Calculated properties

When FeCo9 (P-6m2) is calculated with DFT (LDA), the D(E) averaged from about 0.4 eV below to about 0.4 eV above EF is 1.010 states/eV per atom, the spin polarization near EF is -51.43 % and the maximum local spin moment is 2.388 Bohr magnetons.
When the (100) face of tetragonal SrRh2Sn2 (P4/nmm) (6.8 Å slab) is calculated with DFT-HSE06, the work function Φ is 3.69 eV.
We ran DFT-PBEsol on monoclinic YAgTeSe (P2/m) (remark: doubtful: the gap is so narrow that the bands may be inverted) and found that its hole effective mass (harmonic mean over directions) is 0.157 m_0.
When a neutral Si vacancy (9-fold site) in MgScPt4Si2 (Amm2) (24-atom cell, from the pure elements) is calculated with optB88-vdW (remark: doubtful: it includes the strain energy of another functional's geometry), the ΔEf is 1.47 eV.
We ran DFT-PBEsol on cubic NiPd7Cu4Sn4 (P-43m) and found that its mean atomic volume is 14.9 Å^3/atom.
When rhombohedral Ir4Sb4Te3S (R3) is calculated with MACE-MPA-0+D3(BJ) (machine-learned potential), the modulus of rigidity (Hill average) is 78.86 GPa, the Young's modulus (Voigt–Reuss–Hill average) is 201.1 GPa, the frequency of the highest optical mode at Γ in the computed cell is 285.8 cm⁻¹, the energy relative to the composition-weighted average of IrSbTe and IrSbS in their P213 forms is 38.36 meV/atom, the polycrystalline Poisson's ratio ν (Hill average) is 0.275 and the longitudinal wave speed cL in a polycrystal is 4.821 km/s.
We ran DFT-PBEsol on neutral Fe on the Zr site (13-fold site) in hexagonal Zr6FeAl2 (P-62m) (supercell of 27 atoms) and found that its mean radial displacement of the defect's first coordination shell (positive outward) is -0.057 angstrom and its largest host-atom relaxation distance is 0.168 angstrom.
We ran DFT-HSE06 on the (010) face of orthorhombic Ca2CdBi2 (Cmc21) (17.5 Å slab) and found that its specific surface energy is 0.53 J/m².
We ran MS-B86bl on hexagonal ordered InSe0.5S0.5 (P63mc) (remark: doubtful: it includes the strain energy of another functional's geometry) and found that its heat of formation is -0.47 eV per atom.
We ran DFT-r2SCAN on a two-dimensional (2D) nanosheet of monoclinic Mn2CoO6 (C2/m) (1-layer) (remark: not the ground state) and found that its E_vac − E_CBM is 7.67 eV.
We ran SevenNet-0 (machine-learned potential) on the (010) face of orthorhombic Ag2H2F5 (Immm) (4.8 Å slab) and found that its specific surface energy is 0.10 J/m².
We ran r2SCAN+D3(BJ)-ATM on Te substituting for Br in Ca4N2BrI (R-3m) (1 in 4) (remark: doubtful: the moment doesn't fit the electron count, so bands are partly filled on this k-mesh) and found that its net magnetic moment of the simulation cell (spin only) is 0.778 Bohr magnetons and its maximum local spin moment is 0.174 Bohr magnetons.